## Sc4CoNi2 (space group R-3m)
DFT-r2SCAN results
remark: metallic, and in good metals electrons carry most of the heat
B/G: 2.05
longitudinal speed of sound: 5.48 km/s
shear wave velocity: 2.98 km/s
average speed of sound: 3.32 km/s
Debye temperature: 382 K
minimum phonon thermal conductivity: 0.95 W m⁻¹ K⁻¹